Computed values

Compound & Symmetry & Case & Functional & Remark & Result \\
\hline
Nb10Pb7 & P-31m & - & r2SCAN-L & - & mean density of states in a window of roughly ±0.4 eV centred on E$_F$ 0.643 states/eV per atom \\
Zn$_3$Sc$_2$Si & Fmmm, #69 & - & optB88-vdW & - & mean density of states in a window of roughly ±0.4 eV centred on E$_F$ 0.563 states/eV per atom \\
Ge$_2$SbTe$_2$Se & Pm, #6 & - & WC & - & mean density of states in a window of roughly ±0.4 eV centred on E$_F$ 0.244 states/eV per atom \\
BiAu$_2$SrF$_8$ & P$\bar{1}$, #2 & - & N12 & - & mean density of states in a window of roughly ±0.4 eV centred on E$_F$ 0.440 states/eV per atom \\
Cu2CaGeTe4 & Aem2 & - & GAM & - & mean density of states in a window of roughly ±0.4 eV centred on E$_F$ 0.303 states/eV per atom \\
ZrGe5As8 & I-4 & - & LDA & - & mean density of states in a window of roughly ±0.4 eV centred on E$_F$ 0.360 states/eV per atom \\
ZrTaSn2Te8 & P2/m & - & HSE06+D3(BJ) & - & mean density of states in a window of roughly ±0.4 eV centred on E$_F$ 0.288 states/eV per atom \\
Pt$_5$SSe$_4$Te$_5$ & P3m1, #156 & -0.5% biaxial strain in the (0001) plane & rev-vdW-DF2 & - & mean density of states in a window of roughly ±0.4 eV centred on E$_F$ 0.389 states/eV per atom; ΔE vs. the undeformed cell 0.578 meV atom⁻¹; average in-plane stress (tensile positive) -0.829 GPa \\
Fe3CoNi8 & Cmmm & - & r2SCAN+rVV10 & - & mean density of states in a window of roughly ±0.4 eV centred on E$_F$ 0.519 states/eV per atom; spin polarisation of the electronic states near the Fermi level -47.48 %; maximum spin magnetic moment on a single atom 3.117 Bohr magnetons \\
Ni6Au2SnPb11 & Pm & - & AM05 & - & mean density of states in a window of roughly ±0.4 eV centred on E$_F$ 0.499 states/eV per atom \\
Ga$_4$ZnLiCo$_6$ & I4/mmm, #139 & - & LDA & - & mean density of states in a window of roughly ±0.4 eV centred on E$_F$ 0.923 states/eV per atom \\
Pd$_6$Sc$_3$Lu$_2$Y & Immm, #71 & - & BEEF-vdW & - & mean density of states in a window of roughly ±0.4 eV centred on E$_F$ 0.698 states/eV per atom \\
Sn$_3$Ag$_2$Au & P6$_3$/mmc, #194 & - & WC & - & mean density of states in a window of roughly ±0.4 eV centred on E$_F$ 0.361 states/eV per atom \\
AlMoVGe$_3$ & Cm, #8 & - & TASK & - & mean density of states in a window of roughly ±0.4 eV centred on E$_F$ 0.444 states/eV per atom \\
bilayer nickelate Ni$_2$La$_3$O$_6$ & - & - & GAM & - & mean density of states in a window of roughly ±0.4 eV centred on E$_F$ 0.609 states/eV per atom \\
CoCu$_2$S$_3$ & Pmmn, #59 & - & HSE06 & - & mean density of states in a window of roughly ±0.4 eV centred on E$_F$ 0.248 states/eV per atom \\
Cu$_{21}$Ir$_2$Ni & P2/m, #10 & - & r2SCAN+rVV10 & - & mean density of states in a window of roughly ±0.4 eV centred on E$_F$ 0.498 states/eV per atom \\
In$_8$Rh$_2$CaSr & Pmm2, #25 & - & optB88-vdW & - & mean density of states in a window of roughly ±0.4 eV centred on E$_F$ 0.301 states/eV per atom \\
simple cubic Si & - & started as R-3m & LDA & - & mean density of states in a window of roughly ±0.4 eV centred on E$_F$ 0.436 states/eV per atom; relative energy E$_{rel}$ (reference: Pm$\bar{3}$m structure) 3.49 meV atom⁻¹ \\
V11Co & Immm & - & N12 & doubtful: the average over energy may be far from the value at the Fermi level itself, and can even change the other way & mean density of states in a window of roughly ±0.4 eV centred on E$_F$ 1.361 states/eV per atom \\
AlMoNb$_2$ & Fm$\bar{3}$m, #225 & - & HSE06 & - & mean density of states in a window of roughly ±0.4 eV centred on E$_F$ 0.742 states/eV per atom \\
BiPd$_6$Pb & Cmmm, #65 & Cmmm order & HSE06 & - & mean density of states in a window of roughly ±0.4 eV centred on E$_F$ 0.350 states/eV per atom \\
MoWSi$_4$C$_6$ & P3m1, #156 & - & HSE06 & - & mean density of states in a window of roughly ±0.4 eV centred on E$_F$ 0.207 states/eV per atom \\
Ag$_8$SbP$_2$ & C2/m, #12 & on the lattice of Pd8SbP2 & HSE06 & - & mean density of states in a window of roughly ±0.4 eV centred on E$_F$ 0.172 states/eV per atom \\